crystal	symmetry	theory	remark	energy of formation [eV per atom]
BaSrTa2O6	P4/mmm, tetragonal	MACE-MPA-0 (machine-learned potential)	-	-3.00
BiFeB2O6	R-3, rhombohedral	HSE06	not the ground state	-1.99
Ta4CoCuAl4	Amm2	HSE06	-	-0.30
Cs6Au4BrCl	I4/mmm, tetragonal	MACE-MPA-0 (machine-learned potential)	-	-0.87
Ba2Al4Si3Ge	P-4m2, tetragonal	HSE06	-	-0.28
RbScGeCl6	P312, trigonal	mBEEF	-	-1.90
Au2AgPd3In2	C222, orthorhombic	optB88-vdW	doubtful: it includes the strain energy of another functional's geometry	-0.27
Ga4AlP2Bi2Sb	Cm	r2SCAN	-	-0.22
CoAlF6	R-3	PBEsol	-	-2.60
SnGe3S2Se2	R3m, rhombohedral	LDA	doubtful: it includes the strain energy of another functional's geometry	-0.33
CdPb2S3	Immm, orthorhombic	r2SCAN	-	-0.69
YCuZnAl2	I4mm	LDA	-	-0.47
NbTi3Si2Ge2	Pm, monoclinic	r2SCAN	-	-0.64
CaPb3Se4	Cmmm, orthorhombic	r2SCAN	-	-1.08
Zn5STe4	R3m, rhombohedral	r2SCAN+SOC	doubtful: it includes the strain energy of another functional's geometry	-0.59
MgSnSe2	R-3m, rhombohedral	HSE06	doubtful: it includes the strain energy of another functional's geometry	-0.84
ZnCu7	Fm-3m, cubic	PET-OMat-S (machine-learned potential)	-	-0.03
Re3Sn	Pm-3n	PBEsol	-	0.67
Rb4HI2Cl	Cmmm	MACE-MPA-0 (machine-learned potential)	-	-1.32
CuAuBi3	P21/m	HSE06	-	0.06
LaAuGa2Al4	P4/mmm, tetragonal	PET-MAD-S 1.6 (machine-learned potential)	-	-0.54
Sr3GeO5	P-43m	BLYP	-	-2.62
W3Cr	Pm-3n, cubic	r2SCAN	-	0.20
ZrIrPtAu	Pmmm	PET-OMat-S (machine-learned potential)	-	-0.71